Computed values

At the r2SCAN+rVV10 level, bare Nb(110) following sulfur adsorption, 9.8 × 10¹⁴ cm⁻² S added (0.92 nm² cell) (remark: a rebuilt layer, which a real surface needn't reach; this method missed its lab check on level shifts) shows a WF of 5.12 eV and a work function shift with respect to the unmodified surface of 0.43 eV.
According to rev-vdW-DF2, an adlayer of CH₂CHCH₂ on the Al-terminated (10-11) surface of Ni₂Al₃ (1.21 nm² cell) has a work function at a coverage of 3.3 per nm² of 3.91 eV, an average net Bader charge on each adsorbate at 3.3 nm^-2 of -1.41 e, a work function at a coverage of 4.1 per nm² of 4.02 eV, an average net Bader charge on each adsorbate at 4.1 nm^-2 of -1.49 e, a work function at a coverage of 5.0 per nm² of 4.31 eV and an average net Bader charge on each adsorbate at 5.0 nm^-2 of -1.14 e.
According to rev-vdW-DF2, a C5H5 adsorbate layer on the rhodium (100) surface (1.16 nm² cell) has a work function at a coverage of 0.9 per nm² of 4.66 eV, an average net Bader charge on each adsorbate at 0.9 nm^-2 of -0.16 e, a work function at a coverage of 1.7 per nm² of 4.18 eV, an average net Bader charge on each adsorbate at 1.7 nm^-2 of -0.23 e, a work function at a coverage of 2.6 per nm² of 3.92 eV and an average net Bader charge on each adsorbate at 2.6 nm^-2 of -0.28 e.
According to r2SCAN meta-GGA, a freestanding 0.8-nm-thick (10-10)-oriented thin film of Al₃Pt₂ in P-3m1 (7 atomic layers, both faces Al-terminated) (remark: this method missed its lab check on elements' work functions) has a Φ of 3.87 eV.
At the rev-vdW-DF2 level, a CH3COCHCOCH3 adsorbate layer on the iridium (100) surface (1.19 nm² cell, acac: acetylacetonate) (remark: at best metastable in rev-vdW-DF2; lies above a mixture of thinner and denser layers in rev-vdW-DF2) shows a work function at a coverage of 4.2 per nm² of 4.43 eV and an average net Bader charge on each adsorbate at 4.2 nm^-2 of -0.45 e.
At the r2SCAN meta-GGA level, a freestanding 0.68-nm-thick (11-20)-oriented thin film of ruthenium metal in P6₃/mmc (5 atomic layers, with 5 O atoms/nm² adsorbed in an ordered layer on the top face) (remark: this method missed its lab check on elements' work functions; magnetic here, unlike the bulk, perhaps spuriously) shows a (Φ_top + Φ_bottom)/2 of 4.54 eV.